First-principles data

1. EuGa2As2O7 (space group R32): r²SCAN electron band mass 1.70 m0
2. triclinic C14H18F4I2N2S2 (space group P-1, triclinic): r2SCAN+rVV10 electron band mass 2.50 m0